Simulation summary

Task: estimate the r2SCAN+rVV10 on r2SCAN geometries result for the recoil ejection of F from the surface of Si(100)-(2×1), with one F on each dimer atom (kick 25° from the outward normal at a random open azimuth to the F atom, which has 1 F-Si bond to the surface and is outermost, 1.18 nm² cell at 0 K) (remark: the same calculation in r2SCAN missed its lab check on differences between elements' cohesive energies).
Answer: E_removal (neutral F to infinite separation, unrelaxed) 5.76 eV

Task: estimate the transition-state theory on r2SCAN+rVV10 result for the reaction O-[C3H9Si]* + WF6 → O-WF5* + [C3H9Si]F at a full inhibitor layer of (dimethylamino)trimethylsilane (bound by SiMe3(NMe2) + H* → SiC3H9* + C2H7N; 2.8 per nm²), less one molecule per cell, on amorphous SiO₂ with 4.1 OH per 100 Å² of surface (1.45 nm² surface unit cell, gas-phase pressure of 10 Pa) (remark: not checked against measurements; one patch of a glass that a learned potential made; the slab has a lower form; with estimated vibrations).
Answer: log10 of the site-normalized net reaction rate in s⁻¹ at 250 °C, with competing channels neglected -13.5, log10 of the site-normalized net reaction rate in s⁻¹ at 400 °C, with competing channels neglected -10.5 and log10 of the site-normalized net reaction rate in s⁻¹ at 550 °C, with competing channels neglected -8.6

Task: estimate the a mean-field microkinetic model on RPBE//rev-vdW-DF2 (worse than guessing on published processes) result for thermal ALD of IrSi on Si-terminated IrSi(011) (b < a < c setting) using IrF₆ followed by SiH₃Cl (doses: 10 Pa for 2 s then 100 Pa for 10 s, with 5 s purges) (remark: this model missed its lab check; some by-products' volatility is assumed; saturation is unsure, as dense layers rebuild the surface; no growth of IrSi; that may be false, as this functional puts deposition too far uphill).
Answer: net growth per cycle (GPC) of Ir at 400 °C 0.026 atoms/nm² and net growth per cycle (GPC) of Si at 400 °C 0.00 atoms/nm²

Q: What does rev-vdW-DF2 give for the Al(CH₃)F₂* fragmentation step giving AlF₂* + CH₃* on an Rh(211) slab (remark: this method puts whole depositions too far uphill)?
A: The reaction energy with each species adsorbed separately is -0.54 eV.

Task: estimate the PBEsol on HSE06 geometries result for a vacant boron site in h-boron nitride (at the measured lattice, charge -2, spin 1/2, about Cs symmetry, nucleus: N with 3 B at 1.43 to 1.47 Å, 2.47 Å from the atom with the most spin, mean of 2 alike).
Answer: isotropic ¹⁴N hfcc 7.72 MHz, ¹⁴N anisotropic hyperfine constant b (A∥ = a + 2b) 1.31 MHz, ¹⁴N quadrupole coupling constant e²qQ/h -0.10 MHz and net unpaired spin inside the atomic Voronoi polyhedron 0.021 electrons

Task: estimate the HSE06 on r2SCAN+rVV10 geometries result for wurtzite-structure AlN with 16.7% of its cation sites occupied by La (biaxially strained (+3%) (0001) film, single Al₄₀La₈N₄₈ SQS, coherent polarization reversal through the layered hexagonal phase) (remark: not checked against measurements).
Answer: polarization reversal barrier 294.8 meV per formula unit

Q: What does HSE06 hybrid DFT give for V_O defect in the interface region of a-Al₂O₃ on a-SiO₂ (in a-Al₂O₃ 4.4 Å from interface 1, at a site bound to 3 Al, Fermi energy at the a-Al₂O₃ valence-band edge, against the isolated O₂ molecule) (remark: one site in one model; not converged with the cell's size; a lower structure may be missing; not checked against measurements)?
A: The E^f (q = +2) is -1.28 eV.

Q: What does r2SCAN (VASP) give for Si substituting for Ag at an intrinsic stacking fault (ISF) on (111) in silver (space group No. 225) (relative to the bulk site) (remark: not checked against measurements)?
A: The relative energy of the site with local hexagonal stacking at a distance of 1.2 Å from the middle of the fault is -0.035 eV, the relative energy of the site with local cubic stacking at a distance of 3.6 Å from the middle of the fault is -0.007 eV, the relative energy of the site with local cubic stacking at a distance of 5.9 Å from the middle of the fault is -0.001 eV and the relative energy of the site with local cubic stacking at a distance of 10.7 Å from the middle of the fault is 0.000 eV.

Task: estimate the HSE06 hybrid DFT result for a vacancy of O next to a vacancy of O in bixbyite In2O3 (space group Ia-3) (in its lowest form at each charge) (remark: the pair may not be bound; its two charges lie on unlike sites or axes; not checked against measurements).
Answer: (+4/+2) charge transition level above the VBM at -1.5% hydrostatic volume change 1.448 eV, (+4/+2) charge transition level above the VBM at +1.5% hydrostatic volume change 1.575 eV, (+4/+2) transition level above the valence band maximum under -2% biaxial (001) in-plane strain, for the lowest-energy orientation 1.398 eV, (+4/+2) transition level above the valence band maximum under +2% biaxial (001) in-plane strain, for the lowest-energy orientation 1.574 eV, (+4/+2) charge transition level above the VBM at -1% strain under uniaxial stress along [110], most favorable defect orientation 1.501 eV and (+4/+2) charge transition level above the VBM at +1% strain under uniaxial stress along [110], most favorable defect orientation 1.529 eV

Q: What does transition-state theory on CCSD(T)//PBE0-D3(BJ) give for the gas-phase reaction TiCp(NMe2)3 + H2O → Ti(NMe2)3(OH) + CpH (remark: not checked against measurements; the barrier from the reactants' complex may be much higher)?
A: The log10 of the pseudo-first-order rate coefficient (s⁻¹) at 200 °C under 100 Pa of the co-reactant is -8.7, the log10 of the pseudo-first-order rate coefficient (s⁻¹) at 300 °C under 100 Pa of the co-reactant is -6.8 and the log10 of the pseudo-first-order rate coefficient (s⁻¹) at 400 °C under 100 Pa of the co-reactant is -5.4.

Q: What does B2GP-PLYP-D3(BJ)//ωB97X-D3(BJ) give for the gas-phase dissociative electron attachment e⁻ + HMe-amd → CH3NHC(CH3)NCH2 + H⁻ (parent molecule: N,N'-dimethylacetamidine) (remark: not checked against measurements)?
A: The Eth (thermochemical, 0 K) is 3.12 eV.

Task: estimate the PBEsol with a finer k-mesh on r2SCAN+rVV10 geometries result for a (001)-oriented polar orthorhombic Hf₀.₅Zr₀.₅O₂ film (space group Pca2_1) between two short-circuited VN(110) electrodes (8 cation planes thick, ordered alloy, rock-salt VN strained to fit the film, single domain, polarization counted from cubic fluorite) (remark: the same calculation in HSE06 missed its lab check; the electrode is strained by up to 6.4%; an electrode reconstructed; an interface reacted).
Answer: n-type SBH (polarization away from the interface) 1.68 eV, electron Schottky barrier height with polarization pointing toward the interface 1.40 eV, Φp (P pointing away from the interface) 2.37 eV and hole SBH at the interface on the head side of the polarization vector 2.66 eV